{"formula": "monoclinic HgMg₄ZnS₄Se₂", "sg": "Cm", "case": "Bi_S (site 1 of 4), 1 in 8", "xc": "PBE", "energy of substitution [eV]": 3.43}
{"formula": "trigonal Ga₃AlN₃As", "sg": "P3m1", "case": "neutral V_N (site 3 of 6), 48-atom cell", "xc": "PBEsol", "average outward displacement of the defect's nearest neighbors [Å]": -0.079, "largest atomic shift in the host crystal [Å]": 0.201}
{"formula": "c-boron nitride (1 1 0)", "case": "6.4 Å film", "xc": "HSE06@PBE", "ionization energy [eV]": 7.52}
{"formula": "monoclinic HfTi₃O₈", "sg": "Cm", "xc": "PBEsol", "unit cell dimension a [Å]": 10.52, "b lattice parameter [Å]": 3.834, "c-axis lattice parameter [Å]": 7.632, "angle β between the conventional lattice vectors a and c [°]": 111.1}
{"formula": "Sc3AlIn2N6", "sg": "C2/m", "xc": "vdW-DF-cx", "hole effective mass mh* harmonically averaged over directions [m₀]": 0.695}
{"formula": "Ga3P2As", "sg": "Imm2", "case": "(100) surface, 3.9 Å film", "xc": "HSE06@PBE", "electron affinity χ [eV]": 3.45}
{"formula": "orthorhombic calcium iridate", "sg": "Cmcm", "case": "neutral V_Ca, 30-atom cell", "xc": "LDA", "remark": "doubtful", "net μ_spin per cell [Bohr magnetons]": 0.001, "largest local spin magnetic moment μ_spin [Bohr magnetons]": 0.001}
{"formula": "tungsten", "case": "(110)-oriented slab, about 11 Å thick, with Nb for the outermost W", "xc": "PBE", "density of states N(E) averaged over approximately EF ± 0.2 eV [states/eV per atom]": 0.674}
{"formula": "MgAu2PbSn2", "sg": "R3m", "case": "(11-20) surface, 6.9 Å film", "xc": "r2SCAN", "remark": "doubtful: it includes the strain energy of another functional's geometry", "surface formation energy [J/m^2]": 0.66}
{"formula": "monoclinic B₃Al₂As₅ (1 0 0)", "sg": "C2", "case": "8.2 Å film", "xc": "HSE06@PBE", "calculated electronic band gap [eV]": 1.25}
{"formula": "γ-alane (1 0 0)", "case": "8.1 Å film", "xc": "LDA", "ionization energy [eV]": 5.46}
{"formula": "tetragonal AlIn₂GaAs₄", "sg": "P4̄2m", "xc": "r2SCAN", "unit cell dimension a [Å]": 5.875, "c-axis lattice parameter [Å]": 5.912}